Calculated properties

At the r2SCAN, quasi-harmonic to first order level, Pd16B3 [C2/c] shows a mean linear thermal expansion coefficient at 300 K from r2SCAN of 11.2 ppm/°C, a r²SCAN mean coefficient of linear thermal expansion (CLTE) between 300 and 1000 K of 11.9 ppm/°C, a mode-averaged Grüneisen parameter at 300 K calculated with the r²SCAN functional of 2.09 and a thermal pressure coefficient αK_T at 300 K calculated with r²SCAN of 5.69 MPa/K. According to r2SCAN, quasi-harmonic to first order, Cu3Ga [P63/mmc] has a mean linear thermal expansion coefficient at 300 K from r2SCAN of 16.9 ppm/°C, a r²SCAN mean coefficient of linear thermal expansion (CLTE) between 300 and 1000 K of 17.6 ppm/°C, a mode-averaged Grüneisen parameter at 300 K calculated with the r²SCAN functional of 2.26 and a thermal pressure coefficient αK_T at 300 K calculated with r²SCAN of 7.35 MPa/K.